Calculated properties

compound & space group & theory & shear modulus G [GPa] & elastic modulus [GPa] \\
\hline
cubic MgNi & Pm-3m, cubic & DFT (r2SCAN) & 51 & 131 \\
triclinic K$_{2}$Sr$_{2}$W$_{3}$O$_{12}$ & P1, triclinic & DFT (r2SCAN) & 11.5 & 30 \\